crystal & method & remark & result \\
\hline
crystalline TiN on amorphous Al2O3 with 2 O/nm² between them & r2SCAN & a learned potential made the glass & Φ$_m$,vac (separated metal slab) 4.611 eV; unrelaxed W$_{ad}$ 2.826 J/m^2 \\
film of cubic CdS(110) on tetragonal ZnSiAs$_2$(101) & r2SCAN+rVV10 with HSE06 band edges & - & valence band offset E$_v$(CdS) − E$_v$(ZnSiAs$_2$) -1.25 eV; conduction band offset E$_c$(CdS) − E$_c$(ZnSiAs$_2$) -0.83 eV \\
film of cubic InP(100) on cubic RuS$_2$(100) & r2SCAN+rVV10 with HSE06 band edges & - & valence band offset E$_v$(InP) − E$_v$(RuS$_2$) 0.72 eV; conduction band offset E$_c$(InP) − E$_c$(RuS$_2$) 0.36 eV \\
Na$_{0.5}$K$_{0.5}$TaO$_3$/BaTiO$_3$ heterojunction, coherently strained to (001)-oriented AgSbO$_3$ & a dielectric-dependent hybrid + SOC & this method failed a lab check: barrier for electrons & conduction band offset E$_c$(BaTiO3) − E$_c$(Na0.5K0.5TaO3) -0.330 eV \\